Simulation summary

When ZnCoTe₃O₈ (C2, #5) is calculated with r2SCAN+U shifted to the HSE06 gap, the RI at 589 nm (vibration direction 36° from a) is 2.03, the RI at 589 nm (along b) is 2.05 and the index of refraction at 589 nm for light polarized 27° from the c-axis is 2.18.